Simulation summary

When HBr on unpassivated, bare Cu(100) (coverage 0.99 × 10¹⁴ cm⁻², molecular state) is calculated with r2SCAN+rVV10 (remark: at best metastable, as a reacted form is lower in r2SCAN+rVV10), the shortest bond from adsorbate Br to surface Cu is 3.11 Å and the largest change in Br-H bond length on adsorption is 0.021 Å.